Calculated properties

- zirconium nickel silicide (ZrNiSi) in Pnma: r2SCAN+rVV10 E$_f$ -0.95 eV atom⁻¹
- MgMn$_2$O(PO$_4$)$_2$ in Pnma: r2SCAN+U (remark: the magnetic order is undecided) maximum local magnetic moment 3.43 Bohr magnetons, net magnetization 0.58 T, magnetic energy difference ΔE = E$_{other}$ − E$_{FM}$ (lowest-energy other order) 0.0 meV per magnetic atom